According to r2SCAN+U, Li2CuHgF6 [P2_1/c] has a largest spin moment within a sphere of 0.80 μB and a best other order less best altermagnet of -0.6 meV per magnetic atom. According to r2SCAN, Y4FeTe [Pnma] has a largest spin moment within a sphere of 2.58 μB and a best other order less best altermagnet of -40 meV per magnetic atom. According to r2SCAN+U, TlHg2UI6 [R-3] has a largest spin moment within a sphere of 1.59 μB. At the r2SCAN level, YNbSi [I4/mmm] shows a largest spin moment within a sphere of 0.18 μB. According to r2SCAN+U, CaCuO2 [Cmmm] has a largest spin moment within a sphere of 0.59 μB. In experiments on CaCuO2 (P4/mmm), the ordered moment is 0.51 μB (for Cu). At the r2SCAN level, AgHfGe2O7 [C2] shows a largest spin moment within a sphere of 0.47 μB. According to r2SCAN+rVV10, TlAgPuTe3 [Cmcm] has a largest spin moment within a sphere of 4.64 μB and a best other order less best altermagnet of -13 meV per magnetic atom. According to r2SCAN, NaOsO2F2 [P2_1/c] has a largest spin moment within a sphere of 0.91 μB, a mean spin splitting in the top 1 eV of filled states of 0.041 eV, a mean spin splitting in the bottom 1 eV of empty states of 0.031 eV and a best other order less best altermagnet of 0.0 meV per magnetic atom. According to r2SCAN+U, CeAm2TaO6 [P2_1/c] has a largest spin moment within a sphere of 6.06 μB, a mean spin splitting in the top 1 eV of filled states of 0.003 eV, a mean spin splitting in the bottom 1 eV of empty states of 0.017 eV and a best other order less best altermagnet of 0.1 meV per magnetic atom. At the r2SCAN level, MnMo6Se8 Chevrel phase shows a largest spin moment within a sphere of 4.32 μB. According to r2SCAN+U+rVV10, Cu2CrCl6 [P-1] has a largest spin moment within a sphere of 2.72 μB. At the r2SCAN+rVV10 level, Eu3As2S8 [R-3c] shows a largest spin moment within a sphere of 6.77 μB and a best other order less best altermagnet of -0.9 meV per magnetic atom. At the r2SCAN level, La2MnRh3P4 [P-4m2] shows a largest spin moment within a sphere of 3.63 μB. At the r2SCAN+U level, MnZrF6 [R-3] shows a largest spin moment within a sphere of 4.28 μB. At the r2SCAN level, Ba2NpO2N2 [I4/mmm] shows a largest spin moment within a sphere of 1.21 μB. At the r2SCAN+rVV10 level, Li2Tl2PuSe4 [C2/m] shows a largest spin moment within a sphere of 4.24 μB. According to r2SCAN, Co5CuGa6 [P2/m] has a largest spin moment within a sphere of 1.00 μB. At the r2SCAN level, Sc4CoRh2Zn [R-3m] shows a largest spin moment within a sphere of 1.37 μB. At the r2SCAN level, Zn3MnSe4 [I-42m] shows a largest spin moment within a sphere of 4.29 μB. At the r2SCAN+U level, Pb2MgNpO6 [C2/m] shows a largest spin moment within a sphere of 0.99 μB. According to r2SCAN+U+rVV10, KMoOCl4 [P21/c] has a largest spin moment within a sphere of 0.40 μB and a best other order less best altermagnet of -0.2 meV per magnetic atom. At the r2SCAN level, Fe2GeS4 [Pnma] shows a largest spin moment within a sphere of 3.39 μB, a mean spin splitting in the top 1 eV of filled states of 0.018 eV, a mean spin splitting in the bottom 1 eV of empty states of 0.012 eV and a best other order less best altermagnet of 8.0 meV per magnetic atom. Experimentally, Fe2GeS4 (phase not stated) has an ordered moment of 3.98 μB (for Fe, 4.2 K, Fe I site). According to r2SCAN+U, FeCrO4F [C2/c] has a largest spin moment within a sphere of 3.99 μB and a best other order less best altermagnet of -1.4 meV per magnetic atom. According to r2SCAN, FeNi2Cu [R-3m] has a largest spin moment within a sphere of 2.92 μB. At the r2SCAN+rVV10 level, Gd6NiCl10 [P-1] shows a largest spin moment within a sphere of 7.03 μB. According to r2SCAN, EuPtGa [Pnma] has a largest spin moment within a sphere of 6.71 μB and a best other order less best altermagnet of -9.5 meV per magnetic atom. At the r2SCAN+U+rVV10 level, NiPtCl6 [P-31c] shows a largest spin moment within a sphere of 1.67 μB. At the r2SCAN+rVV10 level, Li3Y3PuSe8 [R-3m] shows a largest spin moment within a sphere of 4.18 μB. At the r2SCAN level, Cr3P [Pm-3n] shows a largest spin moment within a sphere of 0.29 μB. According to r2SCAN, CuCrHfSe4 [Imma] has a largest spin moment within a sphere of 2.95 μB and a best other order less best altermagnet of -35 meV per magnetic atom. At the r2SCAN+U+rVV10 level, Fr2MnCl6 [Fm-3m] shows a largest spin moment within a sphere of 3.17 μB. At the r2SCAN+U level, Rb2CuMgF6 [Pmmm] shows a largest spin moment within a sphere of 0.82 μB.